{"formula": "MgRhAuZn", "sg": "Pmmm", "xc": "r²SCAN", "elastic tensor component C44 [GPa]": 84.6, "elastic tensor component C55 [GPa]": 73.1, "elastic tensor component C66 [GPa]": 89.2}
{"formula": "lanthanum tantalate (LaTaO4)", "sg": "I4_1/a", "xc": "r²SCAN", "remark": "elastically unstable", "elastic tensor component C16 [GPa]": -47.3}
{"formula": "Ca2Ru2Ga2C", "sg": "C2/m", "xc": "r²SCAN", "elastic tensor component C44 [GPa]": 50.9, "elastic tensor component C55 [GPa]": 44.1, "elastic tensor component C66 [GPa]": 47.4, "elastic tensor component C15 [GPa]": 14.1, "elastic tensor component C25 [GPa]": 11.7, "elastic tensor component C35 [GPa]": -9.6}
{"formula": "rubidium hydrogen selenate (RbHSeO4)", "sg": "P1", "xc": "r²SCAN", "elastic tensor component C45 [GPa]": -0.2, "elastic tensor component C46 [GPa]": 1.4, "elastic tensor component C56 [GPa]": 0.0}
{"formula": "C11H9CuIN3O", "sg": "P-1", "xc": "r2SCAN+rVV10", "elastic tensor component C24 [GPa]": 0.2, "elastic tensor component C25 [GPa]": 0.2, "elastic tensor component C26 [GPa]": -1.5, "elastic tensor component C34 [GPa]": -2.6, "elastic tensor component C35 [GPa]": 3.0, "elastic tensor component C36 [GPa]": -0.1}
{"formula": "Ba8AgGa2", "sg": "C2/m", "xc": "r²SCAN", "elastic tensor component C11 [GPa]": 19.8, "elastic tensor component C12 [GPa]": 10.0, "elastic tensor component C13 [GPa]": 9.5, "elastic tensor component C22 [GPa]": 26.7, "elastic tensor component C23 [GPa]": 9.3, "elastic tensor component C33 [GPa]": 22.6}
{"formula": "Ga4CO4", "sg": "Cmc21", "xc": "r²SCAN", "elastic tensor component C11 [GPa]": 270, "elastic tensor component C12 [GPa]": 92.5, "elastic tensor component C13 [GPa]": 98.9, "elastic tensor component C22 [GPa]": 146, "elastic tensor component C23 [GPa]": 83.1, "elastic tensor component C33 [GPa]": 186}
{"formula": "CaMn(HAsO4)2·2H2O", "sg": "P-1", "xc": "r2SCAN+U+rVV10", "elastic tensor component C44 [GPa]": 21.7, "elastic tensor component C55 [GPa]": 22.4, "elastic tensor component C66 [GPa]": 12.2, "elastic tensor component C14 [GPa]": 2.5, "elastic tensor component C15 [GPa]": 0.4, "elastic tensor component C16 [GPa]": -5.4}
{"formula": "Ni(IO3)2·4H2O", "sg": "P2_1/c", "xc": "r2SCAN+rVV10", "elastic tensor component C11 [GPa]": 55.4, "elastic tensor component C12 [GPa]": 25.3, "elastic tensor component C13 [GPa]": 18.6, "elastic tensor component C22 [GPa]": 34.0, "elastic tensor component C23 [GPa]": 9.7, "elastic tensor component C33 [GPa]": 65.3}
{"formula": "Y2MnSnO6", "sg": "R3", "xc": "r2SCAN+U", "elastic tensor component C15 [GPa]": -1.0}
{"formula": "CsZn4(BO3)(PO4)2", "sg": "P2_1/m", "xc": "r²SCAN", "elastic tensor component C46 [GPa]": -2.4}
{"formula": "alpha-Li3CrF6", "xc": "r2SCAN+U", "elastic tensor component C11 [GPa]": 87.3, "elastic tensor component C12 [GPa]": 42.1, "elastic tensor component C13 [GPa]": 34.1, "elastic tensor component C22 [GPa]": 115, "elastic tensor component C23 [GPa]": 44.0, "elastic tensor component C33 [GPa]": 133}
{"formula": "LaNiZn", "sg": "C2/m", "xc": "r²SCAN", "elastic tensor component C44 [GPa]": 31.8, "elastic tensor component C55 [GPa]": 26.2, "elastic tensor component C66 [GPa]": 19.1, "elastic tensor component C15 [GPa]": -12.6, "elastic tensor component C25 [GPa]": 0.4, "elastic tensor component C35 [GPa]": 0.7}
{"formula": "La6Ag5Al", "sg": "Cmmm", "xc": "r²SCAN", "elastic tensor component C44 [GPa]": 22.2, "elastic tensor component C55 [GPa]": 26.0, "elastic tensor component C66 [GPa]": 10.9}
{"formula": "Y6GeC2S3", "sg": "C2/m", "xc": "r²SCAN", "elastic tensor component C44 [GPa]": 87.4, "elastic tensor component C55 [GPa]": 65.7, "elastic tensor component C66 [GPa]": 58.0, "elastic tensor component C15 [GPa]": 10.4, "elastic tensor component C25 [GPa]": -3.4, "elastic tensor component C35 [GPa]": -2.4}
{"formula": "Ca2ZnP2", "sg": "P21/c", "xc": "r²SCAN", "elastic tensor component C11 [GPa]": 99.6, "elastic tensor component C12 [GPa]": 48.5, "elastic tensor component C13 [GPa]": 24.5, "elastic tensor component C22 [GPa]": 93.8, "elastic tensor component C23 [GPa]": 41.5, "elastic tensor component C33 [GPa]": 115}